First-principles data

Compound	System	Theory	Remark	Result
H2S adsorbed on the clean Cu(110) surface	not dissociated, surface concentration 0.93E14 cm-2	r2SCAN+rVV10	this method missed its lab check	adsorption energy (negative if bound) -0.77 eV
acetylacetone (enol) adsorbed on Si(111), with one H on each top Si atom	not dissociated, surface concentration 0.87E14 cm-2	rev-vdW-DF2//r2SCAN+rVV10	not checked against measurements; at best metastable, as a reacted form is lower in r2SCAN+rVV10	adsorption energy (negative if bound) -0.36 eV
PhSH adsorbed on hydroxylated anatase TiO2(001), with 4.7 terminal OH per nm²	not dissociated, surface concentration 0.78E14 cm-2	ωB97M-V//r2SCAN+rVV10	not checked against measurements; the real surface's reconstruction is left out	adsorption energy (negative if bound) -0.82 eV
AsH3 adsorbed on dried amorphous SiO2, with strained, exposed Si and 1.4 free OH per nm²	coverage 0.69 per nm², intact	RPBE-D3//r2SCAN+rVV10	the same calculation in r2SCAN+rVV10 missed its lab check; one small patch, and a learned potential made the glass; the surface is metastable, as it has a lower form	adsorption energy (negative if bound) -0.35 eV
CHCCHCO adsorbate on Rh(111)	-	RPBE//rev-vdW-DF2	the same calculation in rev-vdW-DF2 missed its lab check	adsorption energy E_ads (negative = bound) -2.60 eV; formation energy referenced to gas-phase CH4, H2O and H2 6.21 eV
CH3CHNCH3 on the mixed aluminum/scandium-terminated Al3Sc (111) surface	-	optB88-vdW//rev-vdW-DF2	the same calculation in rev-vdW-DF2 missed its lab check	adsorption energy E_ads (negative = bound) -1.82 eV; formation energy referenced to gas-phase CH4, NH3 and H2 1.59 eV
GeH4 on the bare Y2O3(111) surface, bixbyite structure	not dissociated, surface concentration 0.52E14 cm-2	ωB97M-V//r2SCAN+rVV10	not checked against measurements	adsorption energy (negative if bound) -0.47 eV
SiMe2Cl2 adsorbed on β-Si3N4(0001) with 6.0 NH2 and 6.0 NH per nm²	coverage 0.67 per nm², intact	rev-vdW-DF2//r2SCAN+rVV10	not checked against measurements	adsorption energy (negative if bound) -0.40 eV
atomic O adsorbed on fluorinated monoclinic HfO2(001), with 7.6 bridging F per nm²	coverage of 0.95 nm⁻²	ωB97M-V//r2SCAN+rVV10	not checked against measurements; one of several forms of this termination; the surface is metastable, as it has a lower form	adsorption energy (negative if bound) -1.88 eV; E_ad referenced to 0.5 O2 0.80 eV
EtSH adsorbed on TiN(111), with a full layer of O in the places of the next N	not dissociated, surface concentration 1.08E14 cm-2	vdW-DF2	not checked against measurements; the slab relaxes otherwise than in r2SCAN+rVV10; an idealized termination	adsorption energy (negative if bound) -0.92 eV
SiF2 adsorbed on O-precovered Mo(110) with 10.7 O atoms per nm²	lateral cell area: 1.12 nm²	rev-vdW-DF2	this method missed its lab check on clean surfaces; the layer rearranges into a higher form than its reference, and a lower one may exist; the layer has a lower arrangement that the search missed	adsorption energy E_ads (negative = bound) -1.74 eV; change in E_ads with respect to the pristine surface (positive = less strongly bound) 0.66 eV
SiH3F adsorbed on Si-terminated PtSi(011) (axes b < a < c)	-	r2SCAN+rVV10//rev-vdW-DF2	the same calculation in rev-vdW-DF2 missed its lab check	adsorption energy E_ads (negative = bound) -0.28 eV; formation energy referenced to gas-phase HF, SiH4 and H2 -1.43 eV
Si2H6 adsorption complex on hydroxylated wz-ZnO(10-10) (3.0 terminal OH/nm², 3.0 bridging OH/nm², 3.0 H2O/nm²)	not dissociated, surface concentration 0.75E14 cm-2	ωB97M-V//r2SCAN+rVV10	not checked against measurements	adsorption energy (negative if bound) -0.50 eV
(1,3-cyclohexadiene)(methylcyclopentadienyl)iridium adsorbed on hydroxylated α-Al2O3(0001), with 15.3 bridging OH per nm²	not dissociated, surface concentration 0.73E14 cm-2	rev-vdW-DF2//r2SCAN+rVV10	not checked against measurements	adsorption energy (negative if bound) -0.76 eV
CF2CO adsorbed on Ru(0001)	-	rev-vdW-DF2	this method missed its lab check	adsorption energy E_ads (negative = bound) -3.28 eV; formation energy (gas-phase reference states: H2O, CH4, HF, H2) 3.41 eV
ZrCp(NMe2)3 adsorbed on bare Ti(0001)	not dissociated, surface concentration 0.84E14 cm-2	r2SCAN+rVV10	this method missed its lab check; the slab's magnetism is unchecked; the slab's magnetism is probably much exaggerated; at best metastable, as a reacted form is lower in r2SCAN+rVV10	adsorption energy (negative if bound) -3.18 eV
WOCl4 adsorbate on W(110)	-	r2SCAN+rVV10//rev-vdW-DF2	the same calculation in rev-vdW-DF2 missed its lab check; some starts fell apart, so it may be short-lived	adsorption energy E_ads (negative = bound) -5.32 eV; formation energy relative to W(s), HCl(g), H2O(g) and H2(g) -6.53 eV
CH4(ads) on Si-terminated TiSi2(111), C54 phase	-	rev-vdW-DF2	this method missed its lab check	adsorption energy E_ads (negative = bound) -0.13 eV
CO on free-standing graphene	not dissociated, surface concentration 0.77E14 cm-2	rev-vdW-DF2//r2SCAN+rVV10	-	adsorption energy (negative if bound) -0.12 eV
CH3OH adsorbed on Al/Ir-terminated IrAl(110)	-	rev-vdW-DF2	this method missed its lab check	adsorption energy E_ads (negative = bound) -0.78 eV; formation energy referenced to gas-phase CH4, H2O and H2 0.39 eV
CH3CCH adsorbed on Si-terminated TaSi2(10-12)	-	optB88-vdW//rev-vdW-DF2	the same calculation in rev-vdW-DF2 missed its lab check	adsorption energy E_ads (negative = bound) -2.46 eV; reaction energy of formation from gaseous CH4 and gaseous H2 2.31 eV
CH4 adsorbate on Ir(111)	-	RPBE//rev-vdW-DF2	the same calculation in rev-vdW-DF2 missed its lab check	adsorption energy E_ads (negative = bound) 0.09 eV
GaMe3 adsorbed on bare Ge(100), with buckled dimers (p(2×2))	not dissociated, surface concentration 0.78E14 cm-2	RPA@PBEsol//r2SCAN+rVV10	not checked against measurements; distant slab atoms move, so it may depend on the cell's size; at best metastable, as a reacted form is lower in r2SCAN+rVV10	adsorption energy (negative if bound) -0.39 eV